Calculated properties

Ga<sub>3</sub>InPt<sub>4</sub>Y<sub>2</sub> (P-4m2) by DFT (r2SCAN) → interband ε<sub>2</sub> at 3 eV 8.5, interband ε<sub>2</sub> at 5 eV 7.4